RbRhNp2S4 [Cmcm]; DFT-r2SCAN; ⟨V_Bader⟩(Rb): 25.4 Å³; ⟨V_Bader⟩(Rh): 19.2 Å³; ⟨V_Bader⟩(Np): 20.3 Å³; ⟨V_Bader⟩(S): 26.7 Å³